Computed values

formula & system & theory & remark & result \\
\hline
AlHMe2 adsorbed on bare Mo(110) & intact molecule, surface coverage 0.89 nm^-2 & r2SCAN+rVV10 & partly dissociated, with a bond stretched by over 18%; at best metastable, as a reacted form is lower in r2SCAN+rVV10 & surface preparation energy (distortion to the adsorption geometry) 0.18 eV; molecular deformation energy on adsorption 3.34 eV; ΔE_int of the deformed adsorbate and slab -6.42 eV; nonlocal correlation contribution to the adsorption energy (dispersion) -0.42 eV \\
XeF2 on amorphous Al2O3 (7.2 F per nm²) & intact molecule, surface coverage 0.90 nm^-2 & r2SCAN+rVV10 & one small patch, and a learned potential made the glass; the surface is metastable, as it has a lower form; at best metastable, as a reacted form is lower in r2SCAN+rVV10 & surface preparation energy (distortion to the adsorption geometry) 0.44 eV; molecular deformation energy on adsorption 0.25 eV; ΔE_int of the deformed adsorbate and slab -2.10 eV; nonlocal correlation contribution to the adsorption energy (dispersion) -0.21 eV; ΔZPVE upon adsorption 0.03 eV; highest harmonic wavenumber of the adsorbate 590 cm^-1 \\
HNMe2 adsorbed on fluorinated bixbyite In2O3(111), with 3.4 bridging F per nm² & intact molecule, surface coverage 0.56 nm^-2 & r2SCAN+rVV10 & - & surface preparation energy (distortion to the adsorption geometry) 0.21 eV; molecular deformation energy on adsorption 0.03 eV; ΔE_int of the deformed adsorbate and slab -1.84 eV; nonlocal correlation contribution to the adsorption energy (dispersion) -0.32 eV \\
HBr(ads) on surface-fluorinated wurtzite-structure ZnO(10-10) with 11.9 F per 100 Å² & intact molecule, surface coverage 0.75 nm^-2 & r2SCAN+rVV10 & the surface is metastable, as it has a lower form; at best metastable, as a reacted form is lower in r2SCAN+rVV10 & surface preparation energy (distortion to the adsorption geometry) 0.23 eV; molecular deformation energy on adsorption 0.02 eV; ΔE_int of the deformed adsorbate and slab -0.71 eV; nonlocal correlation contribution to the adsorption energy (dispersion) -0.20 eV; ΔZPVE upon adsorption 0.05 eV; highest harmonic wavenumber of the adsorbate 2130 cm^-1 \\
N2O on 1 ML OH-capped 4H-SiC(0001) (one OH atop each top Si) & intact molecule, surface coverage 1.02 nm^-2 & r2SCAN+rVV10 & an idealized termination & surface preparation energy (distortion to the adsorption geometry) 0.02 eV; molecular deformation energy on adsorption 0.00 eV; ΔE_int of the deformed adsorbate and slab -0.25 eV; nonlocal correlation contribution to the adsorption energy (dispersion) -0.13 eV; ΔZPVE upon adsorption 0.02 eV; highest harmonic wavenumber of the adsorbate 2346 cm^-1 \\
AlMe2(OiPr) adsorbed on Si(110), with one H on each top Si atom & intact molecule, surface coverage 0.80 nm^-2 & r2SCAN+rVV10 & - & surface preparation energy (distortion to the adsorption geometry) 0.01 eV; molecular deformation energy on adsorption 0.07 eV; ΔE_int of the deformed adsorbate and slab -0.61 eV; nonlocal correlation contribution to the adsorption energy (dispersion) -0.36 eV \\
thiophene adsorbed on Ru(0001), with a quarter layer of O in hcp hollows (2×2) & intact molecule, surface coverage 0.99 nm^-2 & r2SCAN+rVV10 & partly dissociated, with a bond stretched by over 18%; a bond of the surface opens & surface preparation energy (distortion to the adsorption geometry) 2.88 eV; molecular deformation energy on adsorption 3.75 eV; ΔE_int of the deformed adsorbate and slab -8.37 eV; nonlocal correlation contribution to the adsorption energy (dispersion) -0.67 eV \\
dicobalt hexacarbonyl tert-butylacetylene adsorbed on bare monoclinic HfO2(-111) & intact molecule, surface coverage 0.76 nm^-2 & r2SCAN+rVV10 & at best metastable, as a reacted form is lower in r2SCAN+rVV10 & surface preparation energy (distortion to the adsorption geometry) 1.57 eV; molecular deformation energy on adsorption 1.88 eV; ΔE_int of the deformed adsorbate and slab -5.40 eV; nonlocal correlation contribution to the adsorption energy (dispersion) -0.86 eV \\
HF adsorbate on non-crystalline SiO2 with an areal density of 4.1 OH groups per nm² & intact molecule, surface coverage 0.69 nm^-2 & r2SCAN+rVV10 & one small patch, and a learned potential made the glass; the surface is metastable, as it has a lower form & surface preparation energy (distortion to the adsorption geometry) 0.07 eV; molecular deformation energy on adsorption 0.04 eV; ΔE_int of the deformed adsorbate and slab -0.84 eV; nonlocal correlation contribution to the adsorption energy (dispersion) -0.07 eV; ΔZPVE upon adsorption 0.08 eV; highest harmonic wavenumber of the adsorbate 3288 cm^-1 \\
adsorbed SiBr4 on unpassivated Ge(100) with a p(2×2) buckled-dimer reconstruction & intact molecule, surface coverage 0.78 nm^-2 & r2SCAN+rVV10 & at best metastable, as a reacted form is lower in r2SCAN+rVV10 & surface preparation energy (distortion to the adsorption geometry) 0.02 eV; molecular deformation energy on adsorption 0.01 eV; ΔE_int of the deformed adsorbate and slab -0.58 eV; nonlocal correlation contribution to the adsorption energy (dispersion) -0.38 eV; ΔZPVE upon adsorption 0.01 eV; highest harmonic wavenumber of the adsorbate 492 cm^-1 \\
atomic Cl adsorbed on GaN(10-10), with one NH2 on each top Ga and one H on each top N & coverage 1.01 per nm² & r2SCAN+rVV10 & - & surface preparation energy (distortion to the adsorption geometry) 1.64 eV; ΔE_int of the deformed adsorbate and slab -3.28 eV; nonlocal correlation contribution to the adsorption energy (dispersion) -0.15 eV; ΔZPVE upon adsorption 0.02 eV; highest harmonic wavenumber of the adsorbate 160 cm^-1 \\
CO on Ta-ended bare θ-TaN(0001) & intact molecule, surface coverage 1.12 nm^-2 & r2SCAN+rVV10 & a lower site may have been missed; the surface is metastable, as it has a lower form & surface preparation energy (distortion to the adsorption geometry) 0.19 eV; molecular deformation energy on adsorption 2.03 eV; ΔE_int of the deformed adsorbate and slab -5.50 eV; nonlocal correlation contribution to the adsorption energy (dispersion) -0.21 eV; ΔZPVE upon adsorption 0.06 eV; highest harmonic wavenumber of the adsorbate 1115 cm^-1 \\